formula  system  functional  remark  result
bare W(110)  reaction MoF6 → MoF5* + F* at a full inhibitor layer of aniline (bound by aniline → C6H6N* + ½ H2; 2.7 per nm²), 1.48 nm² cell  r²SCAN+rVV10  not checked against measurements  ΔE$_{rxn}$ (separated reactants → adsorbed products) -2.57 eV
Si(100)-(2×1) surface with one NH$_{2}$ and one H per dimer and all NH$_{2}$ groups aligned on one side of the row  reaction Si-H* + Ru(tmm)(CO)3 → Si-Ru(CO)3(tmm·H)* (Ru(tmm)(CO)3 = tricarbonyl(trimethylenemethane)ruthenium), simulation cell cross-section 1.18 nm²  r²SCAN+rVV10  not checked against measurements  ΔE$_{rxn}$ (separated reactants → adsorbed products) -0.55 eV
TiN(111), with a full layer of O in the places of the next N, and H on one O in three  reaction C5H13O2Si* + H2 → C5H14O2Si + H* at a full inhibitor layer of trimethoxy(propyl)silane (bound by Si(nPr)(OMe)3 + H* → SiC5H13O2* + CH4O; 1.8 per nm²), 1.62 nm² cell  RPBE//r²SCAN+rVV10  r2SCAN+rVV10 missed its lab check on layers' densities and losses  ΔE$_{rxn}$ (separated reactants → adsorbed products) 0.74 eV; reaction energy between isolated reactants and isolated products 0.12 eV; desorption energy of the gaseous by-product -0.62 eV
methylated amorphous SiO2 (a model of SiOCH), with 2.8 Si-CH3 and 1.4 OH per nm², carrying the product of O-H* + Mo(cht)(CO)3 → O-Mo(CO)3(cht·H)*  reaction Mo(CO)3(cht·H)* + H2 → Mo(CO)2(cht·H)(H2)* + CO, simulation cell cross-section 1.45 nm²  optB88-vdW//r²SCAN+rVV10  not checked against measurements; one patch of a glass that a learned potential made; the precursor's own reaction is doubtful; the slab may have a lower form  ΔE$_{rxn}$ (separated reactants → adsorbed products) 0.76 eV; reaction energy between isolated reactants and isolated products 1.07 eV; desorption energy of the gaseous by-product 0.30 eV
native cobalt oxide, modelled as wurtzite CoO(0001) with 5.7 bridging OH/nm²  reaction [C4H9O3P]H* + MoCl5 → [C4H9O3P]MoCl4* + HCl at a full inhibitor layer of butylphosphonic acid (bound by BuPO3H2 → PC4H10O3* + H*; 2.8 per nm²), simulation cell cross-section 1.40 nm²  rev-vdW-DF2//r²SCAN+rVV10  not checked against measurements; a chelated product may be lower; this method nearly closes the oxide's gap  ΔE$_{rxn}$ (separated reactants → adsorbed products) -1.00 eV
amorphous MoO3 with 4.1 OH per nm² (a model of molybdenum's native oxide)  reaction O-[C4H12NSi]* + Ru(EtCp)2 → O-Ru(EtCp)* + [C4H12NSi]EtCp (Ru(EtCp)2 = bis(ethylcyclopentadienyl)ruthenium) at a full inhibitor layer of bis(dimethylamino)dimethylsilane (bound by SiMe2(NMe2)2 + H* → SiC4H12N* + C2H7N; 2.0 per nm²), less one molecule per cell,, 1.46 nm² cell  HSE06-D3(BJ)//r²SCAN+rVV10  not checked against measurements; its electronic state is in doubt; one patch of a glass that a learned potential made  ΔE$_{rxn}$ (separated reactants → adsorbed products) 1.84 eV; reaction energy between isolated reactants and isolated products 3.06 eV
pristine Ru(0001)  reaction CoCp2 → Co(C5H5)* + C5H5* (CoCp2 = bis(cyclopentadienyl)cobalt) at a full inhibitor layer of bis(dimethylamino)dimethylsilane (bound by SiMe2(NMe2)2 → SiC6H17N2* + ½ H2; 1.9 per nm²), simulation cell cross-section 1.57 nm²  rev-vdW-DF2//r²SCAN+rVV10  not checked against measurements; the inhibitors move aside, over an unknown barrier  ΔE$_{rxn}$ (separated reactants → adsorbed products) 0.39 eV
H-terminated Si$_{0.5}$Ge$_{0.5}$(100)-(2×1) (one H per dimer atom)  reaction Ge-H* + Si3H8 → Ge-SiH2(SiH3)* + SiH4, simulation cell cross-section 1.22 nm²  HSE06-D3(BJ)//r²SCAN+rVV10  not checked against measurements; one random arrangement of the alloy  ΔE$_{rxn}$ (separated reactants → adsorbed products) -0.90 eV; reaction energy between isolated reactants and isolated products -0.68 eV; desorption energy of the gaseous by-product 0.23 eV
monoclinic HfO$_{2}$(001) (aminated, bridging NH$_{2}$: 3.8 nm⁻², bridging OH: 3.8 nm⁻²)  reaction [C4H9S]* + HfCl4 → Cl* + [C4H9S]HfCl3 at a full inhibitor layer of butanethiol (bound by BuSH + NH2* → C4H9S* + NH3; 3.8 per nm²), simulation cell cross-section 1.06 nm²  rev-vdW-DF2//r²SCAN+rVV10  not checked against measurements; in the adsorbed product the ligand only bridges to the surface; the slab has a lower form  ΔE$_{rxn}$ (separated reactants → adsorbed products) 0.45 eV
pristine Mo(110)  reaction [C6H13S]* + MoO2Cl2 → Cl* + [C6H13S]MoO2Cl* at a full inhibitor layer of hexanethiol (bound by HexSH → C6H13S* + ½ H2; 5.9 per nm²), less one molecule per cell,, simulation cell cross-section 1.54 nm²  r²SCAN+rVV10  not checked against measurements; other bonds change too; the reference layer relaxed to a lower form  ΔE$_{rxn}$ (separated reactants → adsorbed products) -3.74 eV; reaction energy between isolated reactants and isolated products 1.70 eV
pristine Pt(111)  reaction [C4H9O3P]H* + MoCl5 → [C4H9O3P]MoCl4* + HCl at a full inhibitor layer of butylphosphonic acid (bound by BuPO3H2 → PC4H10O3* + ½ H2; 4.8 per nm²), simulation cell cross-section 1.67 nm²  r²SCAN+rVV10  not checked against measurements; a chelated product may be lower  reaction energy between isolated reactants and isolated products 0.55 eV
pristine Cu(111)  reaction [C6H6N]* + CoCp(CO)2 → C5H5* + [C6H6N]Co(CO)2 (CoCp(CO)2 = dicarbonyl(cyclopentadienyl)cobalt) at a full inhibitor layer of aniline (bound by aniline → C6H6N* + ½ H2; 5.4 per nm²), less one molecule per cell,, simulation cell cross-section 1.48 nm²  optB88-vdW//r²SCAN+rVV10  not checked against measurements  reaction energy between isolated reactants and isolated products 1.77 eV
amorphous Al$_{2}$O$_{3}$ with 7.2 OH/nm²  reaction butanal → butanal* (bound by its C and its O, with one of the surface's OH pulled off it and onto the C in the product's settled form), simulation cell cross-section 1.11 nm²  ωB97M-V//r²SCAN+rVV10  not checked against measurements; one patch of a glass that a learned potential made; the slab has a lower form  E(adsorbed products) − E(separated reactants), with the surface annealed -1.00 eV
a-Si$_{2}$N$_{2}$O (NH$_{2}$: 1.7 nm⁻², OH: 3.4 nm⁻², NH: 3.4 nm⁻²)  reaction N-H* + RuCp2 → N-Ru(C5H5)* + CpH (RuCp2 = bis(cyclopentadienyl)ruthenium), simulation cell cross-section 1.18 nm²  HSE06-D3(BJ)//r²SCAN+rVV10  not checked against measurements; its edge-sharing tetrahedra may be unusually reactive; one patch of a glass that a learned potential made; the slab has a lower form  ΔE$_{rxn}$ (separated reactants → adsorbed products) 1.06 eV; reaction energy between isolated reactants and isolated products 2.64 eV; desorption energy of the gaseous by-product 1.59 eV
amorphous Si$_{3}$N$_{4}$ with surface densities of 4.3 NH$_{2}$ and 4.3 NH per nm²  reaction N-H* + Cu(dmap)2 → N-Cu(dmap)* + Hdmap (Cu(dmap)2 = bis(1-dimethylamino-2-propoxo)copper), simulation cell cross-section 2.33 nm²  optB88-vdW//r²SCAN+rVV10  not checked against measurements; its edge-sharing tetrahedra may be unusually reactive; one patch of a glass that a learned potential made; the slab has a lower form  ΔE$_{rxn}$ (separated reactants → adsorbed products) -1.03 eV; reaction energy between isolated reactants and isolated products 0.16 eV; desorption energy of the gaseous by-product 1.20 eV
pristine Ta(110)  reaction SiMe3(NMe2) → SiMe3* + NMe2* (SiMe3(NMe2) = (dimethylamino)trimethylsilane), simulation cell cross-section 1.23 nm²  RPBE//r²SCAN+rVV10  not checked against measurements  ΔE$_{rxn}$ (separated reactants → adsorbed products) -0.34 eV
hydroxylated monoclinic ZrO$_{2}$ ($\bar{1}$11) surface with a bridging OH density of 4.5 nm⁻²  reaction O-H* + Ru(acac)3 → O-Ru(acac)2* + Hacac (Ru(acac)3 = tris(acetylacetonato)ruthenium), simulation cell cross-section 1.33 nm²  r²SCAN+rVV10  not checked against measurements  ΔE$_{rxn}$ (separated reactants → adsorbed products) -1.44 eV; reaction energy between isolated reactants and isolated products 0.40 eV; ΔE, separated reactants → separated products, annealed surface -0.94 eV; desorption energy of the gaseous by-product 1.84 eV
bare TiC(100)  reaction Mo(CO)6 → Mo(CO)5* + CO*, 1.21 nm² cell  optB88-vdW//r²SCAN+rVV10  not checked against measurements  E(adsorbed products) − E(separated reactants), with the surface annealed -1.31 eV
clean c-TaN(100), distorted  reaction C2H3O2* + H2 → AcOH + H* at a full inhibitor layer of acetic acid (bound by AcOH → C2H3O2* + ½ H2; 5.2 per nm²), simulation cell cross-section 1.54 nm²  r²SCAN+rVV10  this method missed its lab check on layers' densities and losses; the ideal slab's distortion is peculiar to this cell  ΔE$_{rxn}$ (separated reactants → adsorbed products) 0.94 eV
disordered RuO$_{2}$ on Ru(0001) with an OH density of 3.8 nm⁻² (ruthenium native-oxide model)  reaction Ru(EtCp)2 → C14H17Ru* + H* (by C-H scission; Ru(EtCp)2 = bis(ethylcyclopentadienyl)ruthenium) at a full inhibitor layer of bis(dimethylamino)dimethylsilane (bound by SiMe2(NMe2)2 + H* → SiC4H12N* + C2H7N; 1.9 per nm²), simulation cell cross-section 1.57 nm²  optB88-vdW//r²SCAN+rVV10  not checked against measurements; its electronic state is in doubt; one patch of a glass that a learned potential made  ΔE$_{rxn}$ (separated reactants → adsorbed products) 1.88 eV
hexagonal-phase La$_{2}$O$_{3}$(0001) hydroxylated to 10.0 OH groups/nm²  reaction Ru(tmm)(CO)3 → Ru(tmm)(CO)2* + CO (Ru(tmm)(CO)3 = tricarbonyl(trimethylenemethane)ruthenium), simulation cell cross-section 1.20 nm²  r²SCAN+rVV10  not checked against measurements; other bonds change too; the slab has a lower form; the surface has many forms, and lower ones may exist  ΔE$_{rxn}$ (separated reactants → adsorbed products) 0.54 eV; reaction energy between isolated reactants and isolated products 0.67 eV; desorption energy of the gaseous by-product 0.13 eV
bare Co(0001)  reaction C4H7O* + H2O → butanal + OH* at a full inhibitor layer of butanal (bound by butanal → C4H7O* + ½ H2; 6.1 per nm²), 1.47 nm² cell  rev-vdW-DF2//r²SCAN+rVV10  r2SCAN+rVV10 missed its lab check on layers' densities and losses  ΔE$_{rxn}$ (separated reactants → adsorbed products) 0.81 eV; ΔE, separated reactants → separated products, annealed surface 0.40 eV